Q: What does GGA-PBEsol give for AlY₃Sb₄ (space group #160) (remark: doubtful)?
A: The hole mass (harmonic mean over directions) is 1.136 m_e.

Q: What does MACE-MPA-0 (machine-learned potential) give for CaGe (space group #63) ((001) in-plane biaxial strain of +1.5%) (remark: without LO-TO splitting)?
A: The highest zone-center phonon frequency is 201 cm-1.

Task: estimate the HSE result for CoHfP (space group #189) (in the NbCoP lattice).
Answer: density of states within about 0.2 eV of the Fermi level 0.357 states/eV per atom

Task: estimate the GGA-PBEsol result for SnAl₂SrSi (space group #107).
Answer: density 4.198 g/cm³, mean distance to the nearest neighbour 2.769 Å, lattice constant a 4.315 Å, lattice constant c 12.25 Å and mean distance from the Al site to its 8 nearest neighbours 2.862 Å